{"compound": "Ag3PdBr8", "space_group": "R-3m", "method": "r2SCAN+rVV10", "layer work function [eV]": 6.32, "layer net moment [μB per formula unit]": 1, "layer thickness between outermost nuclei [Å]": 2.96, "layer strain when freed [%]": 0.9, "layer spacing in the crystal [Å]": 5.89, "shortest contact between layers [Å]": 3.66}
{"compound": "RhVTe4", "space_group": "P2/m", "method": "r2SCAN+rVV10", "layer work function [eV]": 5.12, "layer net moment [μB per formula unit]": 1.58, "layer thickness between outermost nuclei [Å]": 3.37, "layer spacing in the crystal [Å]": 5.94, "shortest contact between layers [Å]": 3.63}
{"compound": "TiTeSe", "space_group": "P21/m", "method": "r2SCAN+rVV10", "layer work function [eV]": 5.13, "layer thickness between outermost nuclei [Å]": 3.49, "layer spacing in the crystal [Å]": 6.51, "shortest contact between layers [Å]": 3.79}
{"compound": "TiSeS", "space_group": "P21/m", "method": "r2SCAN+rVV10", "layer work function [eV]": 5.65, "layer thickness between outermost nuclei [Å]": 3.10, "layer strain when freed [%]": 0.0, "layer spacing in the crystal [Å]": 5.97, "shortest contact between layers [Å]": 3.55}
{"compound": "NiCrTe4", "space_group": "C2/m", "method": "r2SCAN+rVV10", "layer work function [eV]": 5.15, "layer thickness between outermost nuclei [Å]": 3.18, "layer strain when freed [%]": -4.3, "layer spacing in the crystal [Å]": 5.75, "shortest contact between layers [Å]": 3.63}
{"compound": "CrP2Se6", "space_group": "R3", "method": "r2SCAN+rVV10", "layer work function [eV]": 6.01, "layer net moment [μB per formula unit]": 2, "layer thickness between outermost nuclei [Å]": 3.37, "layer strain when freed [%]": 0.0, "layer spacing in the crystal [Å]": 6.65, "shortest contact between layers [Å]": 3.83}
{"compound": "TiSnSe3", "space_group": "P21/m", "method": "r2SCAN+rVV10", "layer work function [eV]": 5.20, "layer net moment [μB per formula unit]": 0.11, "layer thickness between outermost nuclei [Å]": 6.38, "layer spacing in the crystal [Å]": 9.22, "shortest contact between layers [Å]": 3.72}